{"formula": "trigonal Cs2PtF6 (cesium hexafluoroplatinate(IV))", "sg": "P-3m1", "xc": "r²SCAN+rVV10", "formation energy per atom [eV/atom]": -2.44}
{"formula": "CaAu2", "sg": "Imma", "xc": "r²SCAN", "theoretical band gap [eV]": 0.00}